First-principles data

crystal & functional & shortest distance to an Rh atom at the most stable adsorption site [Å] & height above the topmost atom of the clean surface at the most stable adsorption site [Å] & Bader charge at the preferred adsorption site [e] & absolute Hirshfeld spin moment of the adatom at its most stable site [μB] & energy in the hcp hollow less that in the fcc hollow [eV] \\
\hline
isolated Cu adatom on Rh(111) under 3% biaxial tensile strain & PBEsol & 2.47 & 1.86 & 0.16 & 0.00 & 0.014 \\